According to rev-vdW-DF2 with HSE06 band edges, Er on Pb's site in galena (PbS) in Fm-3m (with the pure elements as reservoirs) (remark: the guest's 4f shell is frozen; not checked against measurements) has an E_form (E_F at midgap) of -3.74 eV and a lowest-formation-energy charge state at midgap of 1 e. According to HSE06 hybrid DFT, B on Al's site in InAl3P4 in P-43m (an ordered alloy, with the pure elements as reservoirs) (remark: not checked against measurements) has an E_form (E_F at midgap) of 2.18 eV, a lowest-formation-energy charge state at midgap of 0.00 e and a formation energy (charge 0, Fermi level at VBM) of 2.18 eV. At the HSE06 hybrid DFT level, interstitial Ru in MgZn7Se8 in F-43m (an ordered alloy, with the pure elements as reservoirs) (remark: a lower state may be missing; a hybrid suits this metal reservoir poorly; not checked against measurements) shows an E_form (E_F at midgap) of 2.71 eV, a lowest-formation-energy charge state at midgap of 1 e, a formation energy (charge +2, Fermi level at VBM) of 0.50 eV, a formation energy (charge +1, Fermi level at VBM) of 1.46 eV and a formation energy (charge 0, Fermi level at VBM) of 3.18 eV. According to HSE06 hybrid DFT, vanadium (V, which isn't a vacancy) on Al's site in MgAl2O4 spinel in Fd-3m (with the pure elements as reservoirs) (remark: a hybrid suits this metal reservoir poorly; not checked against measurements) has an E_form (E_F at midgap) of 1.10 eV, a lowest-formation-energy charge state at midgap of 0.00 e, a formation energy (charge +2, Fermi level at VBM) of -2.63 eV, a formation energy (charge +1, Fermi level at VBM) of -1.63 eV, a formation energy (charge 0, Fermi level at VBM) of 1.10 eV and a formation energy (charge -1, Fermi level at VBM) of 6.17 eV.